Computed values

Crystal	System	Method	Remark	Segregation energy from its most stable site in bulk Ir (negative if bound) (most stable site) [eV]
titanium-containing Σ = 5 (001) twist boundary in face-centred cubic Ir	solute concentration per unit boundary area: 1.35 nm⁻²	r2SCAN meta-GGA	this method missed its lab check	-0.19